Calculated properties

SiO2 (α-cristobalite) (101) with 2.4 (CH3)3SiO– and 2.4 OH per nm², recoil ejection of Si(CH3)3 from the surface, recoil: 9.128 eV to whole Si(CH3)3, direction: outward normal, surface attachment: 1 Si-O bond, depth of group's Si below highest atom: 2.25 Å, cell: 1.63 nm², temperature: 0 K, one trajectory
functional: r2SCAN molecular dynamics
F_restoring on Si(CH3)3 at t = 122.8 fs: 0.18 eV/Å
F_restoring on Si(CH3)3 at t = 148.3 fs: 0.07 eV/Å